* TaPd₂ (No. 71), -1.5% (100) biaxial strain: HSE06 frequency of the lowest Γ-point optical mode (negative values denote imaginary frequencies) 123.5 cm⁻¹
* Po₃Se₄S₂ (No. 1): HSE06+D3(BJ) volume 26.4 Å^3/atom